Calculated properties

- brucite-type H2CoO2, under biaxial strain of +1.6% in the (0001) plane: rev-vdW-DF2 spin polarization P close to the Fermi level -99.88 %, largest single-site spin moment (m_max) 2.615 Bohr magnetons, strain energy 2.273 meV atom⁻¹, avg. in-plane stress (+ = tension) 2.527 GPa
- ordered Ba0.8Sr0.2ZrO3 (space group Cmmm, #65), under biaxial strain of +1.5% in the (001) plane: PET-MAD-S 1.6 (machine-learned potential) average volume per atom 15.1 Å3/atom
- ordered Cd0.5Zn0.5S0.75Se0.25 (space group P3m1, #156), under biaxial strain of +0.5% in the (0001) plane: DFT-PBEsol strain energy 0.384 meV atom⁻¹, avg. in-plane stress (+ = tension) 0.542 GPa
- gamma-CuBr (space group F-43m), +2% uniaxial strain along [111], other dimensions held: optB86b-vdW strain energy 1.880 meV atom⁻¹, uniaxial stress σ (positive in tension) 1.349 GPa